Calculated properties

Q: What does HSE06 give for Au substituting for Zn in B2 YbZn [Pm-3m] (1 in 16)?
A: The substitution energy is -1.1 eV.

Q: What does HISS give for cobalt at the iridium position in ScIrO4 [P21/c, #14] (sublattice concentration 1/8)?
A: The net spin moment of the cell is 6 μB and the largest spin moment on one atom is 1.334 μB.

Q: What does HSE06 give for Pb4CdS5(100) surface [Immm, #71] (slab thickness = 4.1 Å) (remark: doubtful: the cells may differ in a second way, such as a distortion that only some of them made, so their differences needn't come from the stated change)?
A: The ionization energy is 5.3 eV.

Q: What does r2SCAN give for hafnium at the niobium position in Ti3Nb2Ru5 [P-1, #2] (sublattice concentration 1/6)?
A: The lattice constant a is 3.097 Å, the lattice constant b is 6.947 Å, the lattice constant c is 6.983 Å, the mean distance from the doped site to its 14 nearest neighbours is 2.904 Å and the change in volume per atom is 0.556 %.